With r2SCAN shifted to the HSE06 gap, we obtain for ErAgS2 (erbium silver sulfide) (space group I4_1md) a long-wavelength index of refraction of 2.56, an ε_inf of 6.54, an optical constant n at 589 nm of 2.72, a birefringence Δn at long wavelengths of 0.091, an optical anisotropy Δn (589 nm) of 0.117 and a photon energy at which the direct absorption coefficient reaches 1 μm⁻¹ of 3.25 eV. Calculations on Sc3Ga2Al intermetallic (space group Cmmm) with r2SCAN meta-GGA yield a density of states at the Fermi energy of 0.39 per eV per atom.